{"compound": "CuInCr4Se8", "space_group": "I-4m2", "system": "Bi substituting for Se (next to 3 Cr and 1 Cu), 1 in 16", "method": "HSEsol", "total spin magnetic moment of the cell [μB]": 22.91, "largest local magnetic moment (spin contribution) [μB]": 3.122}
{"compound": "Ba₄Sr₂O₅N", "space_group": "C2", "system": "close pair", "method": "TASK", "total spin magnetic moment of the cell [μB]": 2, "largest local magnetic moment (spin contribution) [μB]": 0.716}